Simulation summary

We ran DFT (r2SCAN) on the (213) surface of YPd2B2C (I4/mmm) and found that its surface energy is 1.6 J/m².
We ran DFT (r2SCAN) on IrSc2 (Fd-3m, No. 227) and found that its modulus of elasticity in shear is 29 GPa and its Young modulus is 81 GPa.
We ran r²SCANh on beta-Al2TiO5 (Cmcm) and found that its volume is 10 A^3/atom.
We ran r²SCANh on holmium stannate pyrochlore and found that its ε_inf is 3.84, its frequency of the softest optical mode at the Brillouin-zone center is 60 1/cm and its highest zone-centre vibrational frequency including the LO shift is 771 1/cm.